According to PBEsol, diffusion of the pair of substitutional S and a vacancy on Co sites along the Σ5 (310)[001] symmetric tilt grain boundary in fluorite CoSi2 (remark: not checked against measurements; the defect's lowest form includes an antisite, and might come apart) has an energy of the defect at the boundary minus that of the same defect in bulk CoSi$_{2}$ of -2.74 eV.